Computed values

According to r²SCAN, an In atom (bonded to 5 O; to 6 O without the defect; 2.28 Å from the defect) at an O vacancy (charge +2; the missing O was bonded to 3 In and 1 Ga; nearest metals In at 2.3 Å, In at 2.3 Å, Ga at 2.5 Å, In at 2.9 Å and Ga at 3.6 Å) in amorphous In-Ga mixed oxide with a molar In-to-Ga ratio of 1:2 (remark: such values missed their lab check, which had only other elements; a learned potential made the glass; includes a lasting rearrangement of the glass) has a ¹¹⁵In quadrupolar coupling constant C_Q of 179 MHz and a ηQ of 0.52.

At the ωB97M-V/SMD//B3LYP-D4 level, the aqueous HO2⁻ oxidation of Si-C in Si(OH)2F-CH3, a cluster model for low-k organosilicate glass (3 further explicit waters, etchant at 1 mol/L, multistep oxidation) (remark: this method missed its lab check; probably too high, as this functional overestimates saddles with a long O-O bond) shows a Gibbs energy of the second transition state relative to the separated reactants, C–O forms, Si–C breaks, O–O breaks and H transfer, 25 °C of 111.7 kJ/mol.

At the HSE06 level, a Re atom occupying a Ga lattice site in InGaZnO4 [P2/m] (Ga and Zn ordered in rows, charge +1, spin 3/2, about C1 symmetry, nucleus: O with 1 Ga at 1.87 Å, 1 Re at 1.99 Å and 1 Zn at 2.08 Å, 1.99 Å from the atom with the most spin) shows an oxygen-17 hyperfine interaction tensor eigenvalue closest to zero of -14.0 MHz, a ¹⁷O principal hyperfine coupling constant (middle by magnitude) of -25.5 MHz, a ¹⁷O A-tensor eigenvalue of largest magnitude of -27.1 MHz and a core-polarization contribution to the ¹⁷O isotropic hyperfine coupling constant of 3.99 MHz.

According to HSE06, Ge on Si's site next to S on O's site in α-quartz SiO2 [P3221] (charge +1, spin 1/2, about C1 symmetry, nucleus: O with 1 Si at 1.63 Å and 1 Ge at 1.72 Å, 3.0 Å from the atom with the most spin) has an oxygen-17 hyperfine interaction tensor eigenvalue closest to zero of -0.70 MHz, a ¹⁷O principal hyperfine coupling constant (middle by magnitude) of -1.05 MHz, a ¹⁷O A-tensor eigenvalue of largest magnitude of -14.1 MHz and a core-polarization contribution to the ¹⁷O isotropic hyperfine coupling constant of 3.27 MHz.

At the PBEsol on rescaled r²SCAN geometries level, interstitial P in Ru2Al3 [I4/mmm] (most stable site, P next to 2 Al and 4 Ru, P taken from P2 gas) (remark: not checked against measurements) shows an E_sol (no ZPE) of 1.15 eV and an energy of dissolution (r2SCAN ZPVE included) of 1.20 eV.

At the r²SCAN level, the Mg–Sr complex (Mg_Hf–Sr_Hf) in ordered Hf0.5Zr0.5O2 [Pc] (polar orthorhombic phase, Hf and Zr in alternate (001) planes, charge 0) (remark: such values missed their lab check) shows a defect-induced change in the 1s binding energy of one oxygen atom 1.6 Å from the center of the defect (initial-state model, relative to the perfect crystal) of 2.12 eV, a defect-induced change in the 1s binding energy of one oxygen atom 2.3 Å from the center of the defect (initial-state model, relative to the perfect crystal) of -0.49 eV, a defect-induced change in the 1s binding energy of one oxygen atom 2.4 Å from the center of the defect (initial-state model, relative to the perfect crystal) of -0.29 eV, an initial-state O 1s ΔBE referenced to the defect-free host (1 atom, distance to defect center 2.6 Å, algebraic minimum over 2 nonequivalent sites at that distance) of -0.46 eV, an initial-state O 1s core-level binding energy shift relative to the pristine crystal for an atom 2.6 Å from the defect center (higher value of 2 inequivalent site types at that distance) of -0.25 eV and a defect-induced change in the 1s binding energy of one oxygen atom 2.7 Å from the center of the defect (initial-state model, relative to the perfect crystal) of 3.18 eV.

According to r²SCAN+rVV10, an O vacancy near an interface of the HfO2/SiO2/Si(110) stack (0.5 Å into the amorphous SiO2 from interface 1, the upper (110) face of Si against SiO2, total charge 0, reaction: Si-Si + H2O → Si-OH + H-Si) (remark: one path at one site in one model; not checked against measurements) has an initial-state energy on the reaction path, measured from the bare neutral site and isolated H2O of -0.40 eV and an EFS relative to neutral site + H2O(g) of -1.06 eV.

According to transition-state theory with Eckart tunneling on PW6B95-D3(BJ)//ωB97X-D3(BJ), the formation of PtO(CH2CHCH2)2 and N2 from Pt(CH2CHCH2)2 and N2O by gas-phase O-atom transfer (remark: the same calculation in ωB97M-V missed its lab check on rates; a far lower saddle may exist) has a log10 k at 100 °C (high-pressure limit, k in cm³ molecule⁻¹ s⁻¹) of -40.2, a log10 k at 200 °C (high-pressure limit, k in cm³ molecule⁻¹ s⁻¹) of -34.3, a log10 k at 300 °C (high-pressure limit, k in cm³ molecule⁻¹ s⁻¹) of -30.4 and a log10 k at 400 °C (high-pressure limit, k in cm³ molecule⁻¹ s⁻¹) of -27.6.

According to PBEsol on r²SCAN geometries, a Zn atom occupying a N lattice site in TaN [P-6m2] (rich limits set by the pure elements or spontaneous vacancies, ignoring other compounds) (remark: not checked against measurements; may not be converged with the cell's size) has a solution energy of Zn under Ta-rich conditions, relative to bulk Zn of 6.63 eV and a solution energy of Zn under N-rich conditions, relative to bulk Zn of 9.30 eV.

According to r²SCAN on HSE06 geometries, a Mg atom occupying a Si lattice site in 3C-SiC (3C polytype, charge 0, spin 1, about C3v symmetry, nucleus: Si with 4 C at 1.86 to 1.89 Å, 1.86 Å from the atom with the most spin, mean of 6 alike) has a spin density integrated over the atom's Voronoi cell of 0.003 electrons.

According to HSE06-D3(BJ)//r²SCAN+rVV10, the reaction SbH* → Sb* + H* (decomposition of an adsorbed fragment; the group's H moves to a surface Ge atom that is bonded to its site) bridging neighbouring atoms of two dimers in one row (Si and Si) on otherwise clean Si0.5Ge0.5(001)-2×1, strained to the lattice of Si (−2.0%) (2.36 nm² cell) (remark: r2SCAN+rVV10 missed its lab check on barriers; one random arrangement of the alloy; the reference surface relaxed to a lower form) has an energy barrier of 0.70 eV and an Ea,rev of 0.70 eV.

At the HISS level, Ge dangling bond back-bonded to two Ge and one O near the Al2O3/Ge(001) interface (0.3 Å into the Ge from interface 2, the lower (001) face of Ge against Al2O3, total charge 0, reaction: Ge-H + HF → Ge-F + H2) (remark: one path at one site in one model; the products have a lower arrangement; not checked against measurements) shows an Ea,rev of 0.73 eV.

At the r²SCAN+rVV10 level, the etch step Cl2(g) → Cl (on a further Ge) + Cl (on a further Ge), with the surface's Ge-Ge and Ge-Ge parted, and Ge-F formed (the first reaction of Cl2 near the Ge-Ge back bond of (*Ge)GeF3; once the site has reacted with 2 F2) on mono-F-terminated Ge(111), one F per top-layer Ge (1.25 nm² cell) (remark: an adsorbed atom starts beneath the surface) shows a ΔE_ZPE for the barrier measured from the adsorbed state of -0.02 eV, a difference in zero-point vibrational energy between the transition state and the separated reactants of 0.00 eV and a zero-point vibrational energy correction to the adsorption energy before reaction of 0.02 eV.

According to RPBE//r²SCAN+rVV10, the removal of one surface atom as NH3(g) on β-Si3N4(10-10) with 4.5 NH2 and 4.5 NH per nm², after adsorbing 1.5 HF per nm² (1.32 nm² cell) (remark: not checked against measurements; an upper bound) has a ΔE_removal at the most favorable site found, with any ligands drawn from the surface of 0.06 eV.

At the rev-vdW-DF2 level, the reaction SiH3CH3* → CH3* + SiH3* on Si-terminated tetragonal MoSi2(112) precovered with 2.4 (CH3)3CN per nm² (1.65 nm² cell) (remark: a structure isn't fully relaxed; the barrier may be too low, as DFT didn't follow the whole path) shows a stretched C-Si bond length in the TS geometry (bond breaking) of 2.59 Å, a transition-state imaginary-mode wavenumber with immobile slab atoms, sign dropped of 379 cm-1, a net QTAIM charge on the adsorbate in the transition state of -0.35 e and a ZPE correction to the forward barrier of -0.09 eV.

At the LDA + Kubo-Greenwood on PBEsol geometries level, Zn randomly substituted for Al in CuAl2 [I4/mcm] (24.8 per 100 lattice sites, or 37% of the Al sites, atoms at rest, averaged over directions) shows a residual resistivity ρ0 of 9.1 μΩ·cm and a ratio of residual resistivity ρ0 to defect content of 0.37 μΩ cm per % of sites.

At the HSE06 on r²SCAN+rVV10 geometries level, Mg in place of Ga paired with Hf in place of Ga at the 180° domain wall on (21-30) in wurtzite GaN (an IDB* with a kink every 2½ cells, whose step moves those kinks, charge 0, defect at (0.333, 0.667, 0) and (-0.667, -0.333, 0) of the non-polar parent's cell, one defect per 87 Å² of wall) (remark: not checked against measurements) shows an overall activation energy for the domain wall to cross the defect, easier direction of 1.260 eV, a maximum cumulative energy rise as the domain wall passes the defect, harder direction of 1.349 eV and a barrier to domain-wall motion in the defect-free reference, same wall area of 1.137 eV.

At the PBE0-D3(BJ)//ωB97X-D3(BJ) level, the pre-reactive complex for the protonolysis reaction GaF3 + CH3SH → Ga(CH3S)F2 + HF in the gas phase (singlet) (remark: not checked against measurements) shows a relative enthalpy at 298 K (vs. separated reactants) of -110.4 kJ/mol.

According to r²SCAN on HSE06 geometries, La on Hf's site next to interstitial H in HfO2 [Pca21] (charge -1, spin 1/2, about C1 symmetry, nucleus: H with 1 O at 1.61 Å, 2 Hf at 2.21 to 2.48 Å and 1 La at 2.34 Å, part of the defect and with the most spin) (remark: this charge is never the stable one; the electron may be partly the host's own) has a ¹H isotropic hyperfine coupling constant of 904 MHz, a T(¹H) (A∥ = A_iso + 2T) of 5.37 MHz and a spin density integrated over the atom's Voronoi cell of 0.495 electrons.

At the PBEsol on HSE06 geometries level, the As–Si complex (As_Ge–Si_Ge) in rutile GeO2 (charge 0, spin 1/2, about C2v symmetry, nucleus: Ge with 6 O at 1.87 to 1.92 Å, 2.93 Å from the atom with the most spin) (remark: this charge is never the stable one; the sign means little, as η is near 1) shows a germanium-73 quadrupole coupling constant (QCC) of 16.2 MHz.

According to r²SCAN+rVV10//rev-vdW-DF2, scission of Al(CH3)Br* into AlBr* and CH3* on Al-terminated ZrAl3 (110) in the D0₂₃ (ZrAl3-type) structure (remark: this method puts whole depositions too far uphill) has a ΔrE for separately adsorbed species of 0.41 eV.

According to ωB97M-V//ωB97X-D3(BJ), the ligand-exchange pathway from ZrHCl3 + BH3 to ZrH2Cl2 + BH2Cl in the gas phase (remark: not checked against measurements) has a H(products) − H(reactants) at 298 K of 109.4 kJ/mol, a Gibbs free energy of the products relative to the reactants at 100 °C and 1 bar of 102.2 kJ/mol, a Gibbs free energy of the products relative to the reactants at 200 °C and 1 bar of 100.0 kJ/mol, a Gibbs free energy of the products relative to the reactants at 300 °C and 1 bar of 97.7 kJ/mol and a Gibbs free energy of the products relative to the reactants at 400 °C and 1 bar of 95.3 kJ/mol.

At the optB88-vdW on rev-vdW-DF2 geometries level, an ordered monolayer of the aminosilane C16H37NSi (O-H* + R-SiMe2(NMe2) → O-SiMe2R* + HNMe2, R = dodecyl) on Si(111), with one OH on each top Si atom (remark: not checked against measurements; a small difference, which magnifies errors) shows a differential reaction energy per molecule from 2.23 to 2.61 molecules/nm² (negative = favorable) of -2.3 eV.

At the r²SCAN+rVV10 level, the reaction Zr-O + CH3OH → Zr-OCH3 + H-O of one molecule with one Zr-O bond in amorphous ZrO2 (at one 2.02 Å bond picked for a low transition state, with the attacked Zr bonded to 6 O, and the leaving O to 3 Zr at angles of 130° and 132° to the bond) (remark: a learned potential made the glass; other bonds change too) shows a zero-point energy correction to the pre-reaction complex energy (relative to the free gas and the empty glass) of 0.11 eV.

According to rev-vdW-DF2, TiF4 adsorbed on Al-terminated Al3Ti(110) precovered with 5.7 C2H5 per nm² (1.4 nm² cell) (remark: the surface itself rearranges; the layer rearranges into a higher form than its reference, and a lower one may exist; an adsorbed state may be short-lived) has a change in surface work function after adsorption of -0.09 eV and a highest harmonic wavenumber of the adsorbate of 509 cm-1.

According to transition-state theory on r²SCAN+rVV10, one NO molecule in amorphous porous organosilicate (SiCOH) with a 2:3 molar ratio of methyl groups to silicon (Si27C18O45H54 structural model) (at one cell's bottleneck, centred 3.03 Å from the nearest atom of the undisturbed glass, closest contact O to H 2.99 Å) (remark: not checked against measurements; the glass is a bond-switching model; the search can miss sites where the gas takes an electron or reacts; a lower path may be missing; the top is approximate, as no saddle converged; uncertain by an order of magnitude or more; a real film may be far more permeable) has a decimal logarithm of the permeability P (mol m⁻¹ s⁻¹ Pa⁻¹) of that simulation cell in the dilute-gas limit at 25 °C of -11.9, a decimal logarithm of the permeability P (mol m⁻¹ s⁻¹ Pa⁻¹) of that simulation cell in the dilute-gas limit at 200 °C of -12.3 and a decimal logarithm of the permeability P (mol m⁻¹ s⁻¹ Pa⁻¹) of that simulation cell in the dilute-gas limit at 400 °C of -12.4.

At the level of a mean-field microkinetic model on RPBE//rev-vdW-DF2 (worse than guessing on published processes), thermal Ni(EtCp)2/HCHO ALD of Ni on Ni(111) (doses: 10 Pa for 2 s then 100 Pa for 10 s, with 5 s purges) (remark: this model missed its lab check; the model has no sink for the precursor's carbon, so any that stays limits growth; no growth of Ni; that may be false, as this functional puts deposition too far uphill) shows a net growth per cycle (GPC) of Ni at 200 °C of 0.00 atoms/nm², a net growth per cycle (GPC) of Ni at 300 °C of 0.00 atoms/nm² and a net growth per cycle (GPC) of Ni at 400 °C of 0.00 atoms/nm².

According to HSE06, a Sc atom occupying a Si lattice site in sinoite (Si2N2O) (in its lowest form at each charge) (remark: the supercell may bias an open shell's anisotropy; not checked against measurements) has a formation energy sensitivity to equibiaxial tensile strain in the (001) plane for the defect with charge 0, ∂E_form/∂ε of -197 meV/% and a ∂E_form/∂ε for [100] uniaxial loading with free lateral relaxation, tensile strain positive, charge 0 of -127 meV/%.

At the BEEF-vdW on rev-vdW-DF2 geometries level, an ordered monolayer of the thiol C8H18S (R-SH → RS* + ½ H2, R = octyl) on Al(111) (clean surface) (remark: not checked against measurements; a thicker slab binds a little more weakly; a small difference, which magnifies errors) shows a differential reaction energy per molecule from 3.63 to 4.15 molecules/nm² (negative = favorable) of -0.9 eV and a differential reaction energy per molecule from 4.15 to 4.84 molecules/nm² (negative = favorable) of -0.6 eV.

At the r²SCAN molecular dynamics level, one impact of a neutral 25 eV Kr atom on monolayer of MoS2 (incident along the normal, on a line that passes 1.44 Å from S at the top and 1.89 Å from S at the top, slab at 0 K, depths below the host's highest atom, negative above it) (remark: one trajectory, not a mean) shows a r(projectile–nearest atom) at t = 1.3 fs of 3.83 Å, a r(projectile–nearest atom) at t = 9.8 fs of 3.24 Å, a r(projectile–nearest atom) at t = 18.5 fs of 2.69 Å, a r(projectile–nearest atom) at t = 27.4 fs of 2.24 Å, a r(projectile–nearest atom) at t = 37.6 fs of 2.07 Å and a r(projectile–nearest atom) at t = 54.3 fs of 2.27 Å.

At the DD-r²SCAN level, Ca on Ga's site next to Mn on Ga's site in wurtzite GaN [P63mc] (net spin 3 μB at charge 0 and 4 μB at charge -1) (remark: from an extrapolated curve; such barriers missed their lab check, and real ones can be far lower) shows a classical h⁺ capture barrier (CCD curve crossing, q_initial = -1) of 0.40 eV.

At the RPBE//rev-vdW-DF2 level, the reaction Ta(CH3)3Cl2* → Ta(CH2)(CH3)2Cl2* + H* on Al-terminated Al3Ta(110) precovered with 3.6 CH3CH(CH2)CH3 per nm² (1.4 nm² cell) (remark: the layer rearranges into a higher form than its reference, and a lower one may exist; the reactant is unbound in this method, so this means little) shows an Ea from the adsorbed reactant of 3.14 eV.